Compound & Symmetry & Case & Method & Remark & Result \\
\hline
amorphous phase of Na$_2$Si$_2$O$_5$ & - & reaction Si-O + HF → Si-F + H-O of one molecule with one Si-O bond, mean over 3 typical bonds & r2SCAN on r2SCAN+rVV10 geometries & barely checked against measurements; a learned potential made the glass; probably about 0.2 eV too low, to judge by coupled cluster on molecules; the search is unsure in glasses with a metal; at some sites a higher saddle may lie on the way & energy of the activated complex relative to the free gas and the bare glass 0.85 eV \\
ordered Hf$_{0.5}$Zr$_{0.5}$O$_2$ & #7 & ($\mathrm{W_{Hf}}$ + $\mathrm{H_{i}}$) complex, polar orthorhombic phase, Hf and Zr in alternate (001) planes, charge +1, spin 1, about C1 symmetry, nucleus: W with 7 O at 2.03 to 2.21 Å and 1 H at 2.41 Å, part of the defect and with the most spin & r2SCAN on HSE06 geometries & - & net spin within the atom's Voronoi cell 1.477 electrons \\
amorphous In-Zn oxide (In:Zn = 1:2) & - & O atom (bonded to 1 In and 3 Zn; 3.66 Å from the defect) at an O vacancy holding one H (charge -1; as H on metal; the missing O was bonded to 3 Zn; nearest metals Zn at 1.7 Å, Zn at 1.7 Å, Zn at 2.8 Å, Zn at 3.1 Å and In at 3.1 Å) & r²SCAN & such values missed their lab check; a learned potential made the glass; it may ionize in a larger cell; metals trap two of the electrons, and in HSE06 such forms are almost never as stable as charge +1; includes a lasting rearrangement of the glass & ¹⁷O quadrupole coupling C_Q (eQV_zz/h) 2.50 MHz; asymmetry parameter of the nuclear quadrupole interaction 0.71 \\
alpha-Al2O3 & R-3c & Ca on Al's site next to N on O's site, charge 0, C1 symmetry, atom: the defect's N, with 1 O, 3 Al and 1 Ca as neighbours & PBEsol at r2SCAN's lattice & - & Einstein frequency along the stiffest axis (all other atoms fixed) 755 cm-1 \\
a-InGaZnO$_4$ at a low density of 5.24 g/cm³ & - & O atom (bonded to 1 In and 3 Zn; to 2 In and 2 Zn without the defect; 3.70 Å from the defect) at interstitial H (charge +1; as a hydroxyl; nearest metals Ga at 2.4 Å, Ga at 2.6 Å, In at 2.8 Å, In at 3.1 Å and Zn at 3.3 Å) & r²SCAN & not checked against measurements; a learned potential made the glass; includes a lasting rearrangement of the glass; without the cell's charged background, about 0.2 eV higher per unit of positive charge; with the core hole its sign may differ & O 1s binding energy shift in the initial-state approximation, relative to the O mean in the pristine film -0.11 eV; initial-state O 1s core-level shift (CLS) from the same atom's binding energy in the pristine structure 0.01 eV \\
elementary step CH$_3$OH* → CH$_2$OH* + H* on EtCp-covered Rh(211) (1.7 EtCp nm⁻²) & - & 1.78 nm² cell & RPBE//rev-vdW-DF2 & - & activation energy from the adsorbed reactant 0.74 eV; E$_{TS}$ − E(separately adsorbed products) 0.86 eV \\
CdTe & #216 & in shear on (110) along [1-10], other stresses relaxed & r²SCAN & past the first instability in r2SCAN & Cauchy shear stress τ under 49% shear deformation 2.99 GPa; Cauchy shear stress τ under 52.5% shear deformation 3.22 GPa; Cauchy shear stress τ under 56% shear deformation 3.39 GPa; Cauchy shear stress τ under 59.5% shear deformation 3.44 GPa; Cauchy shear stress τ under 61.3% shear deformation 3.40 GPa; Cauchy shear stress τ under 63% shear deformation 3.27 GPa \\
diffusion of the pair of substitutional Mg and a vacancy on Cu sites along the (211) twin boundary in θ-CuAl2 & - & - & RPBE & not checked against measurements; the defect's lowest form includes an antisite, and might come apart & ΔE$_{seg}$ (reference: same defect in bulk CuAl$_2$, negative = segregation favored) -0.83 eV \\